Computed values

formula; system; theory; remark; initial-state oxygen 1s core-electron binding energy minus its mean value in the film without defects [eV]; initial-state O 1s core-level binding energy shift relative to the same atom in the defect-free structure [eV]
InGaZnO₄ (amorphous); "O atom (bonded to 2 In and 1 Ga; 3.48 Å from the defect) at interstitial H (charge +1; as a hydroxyl; nearest metals Ga at 2.4 Å, Ga at 2.5 Å, In at 2.5 Å, In at 2.6 Å and Zn at 3.3 Å)"; r²SCAN; "not checked against measurements; a learned potential made the glass; without the cell's charged background, about 0.2 eV higher per unit of positive charge; with the core hole its sign may differ"; -0.17; -0.02